Simulation summary

DFT (r2SCAN) predicts that interstitial O at the Ga core of the 90° Shockley partial in GaAs (F-43m) (Burgers vector 1/6⟨112⟩, line along ⟨110⟩, glide plane (111), core structure: glide set, with the double-period reconstruction, one defect per 16.0 Å of line) (remark: this method missed its lab check in Si) has a defect–dislocation interaction energy at defect charge q = 0, with attraction counted as positive of 1.41 eV. DFT (r2SCAN) gives Li_i at the 90° Shockley partial in Si (Fd-3m, cubic) (Burgers vector 1/6⟨112⟩, line along ⟨110⟩, glide plane (111), core structure: glide set, with the double-period reconstruction, one defect per 15.4 Å of line) (remark: this method missed its lab check) a defect–dislocation interaction energy at defect charge q = +1, with attraction counted as positive of 0.33 eV. DFT (r2SCAN) predicts that Ta on Si's site at the C core of the Frank partial of vacancy type in SiC (P63mc) (4H polytype, Burgers vector 1/4[0001], line along ⟨11-20⟩, fault plane (0001), lowest core structure found, one defect per 12.3 Å of line) (remark: this method missed its lab check in Si) has a defect–dislocation interaction energy at defect charge q = +1, with attraction counted as positive of 1.98 eV and a defect–dislocation interaction energy at defect charge q = 0, with attraction counted as positive of 2.65 eV. dielectric-dependent r2SCAN hybrid on r2SCAN geometries predicts that Cd on Ga's site at the threading screw (c-type) dislocation in GaN (P63mc) (Burgers vector [0001], line along [0001], lowest core structure found, one defect per 10.4 Å of line) (remark: the same calculation in r2SCAN missed its lab check in Si) has a defect–dislocation interaction energy at EF = Eg/2 above the VBM, attraction counted as positive, charge 0 at the core and -1 in bulk of 1.41 eV.